DFT results

| crystal | symmetry | functional | remark | result |
|---|---|---|---|---|
| Ba2MnTeO6 | Fm-3m | DFT (r2SCAN) | not the ground state | calculated band-gap energy 0.7 eV |
| Ba2O | P4/nmm | PET-MAD-S 1.6 (machine-learned potential) | without LO-TO splitting | top zone-centre optical mode 342 cm⁻¹ |